{"formula": "Fe_Hf in free-standing monolayer 1T-HfSe2", "xc": "HSE06", "remark": "a carrier spreads over the cell; such sites, shapes and spins missed their lab check", "distance from the Fe atom to its nearest neighbour, Se (charge 0) [Å]": 2.63, "Bader charge of the Fe atom (charge 0) [e]": 1.24}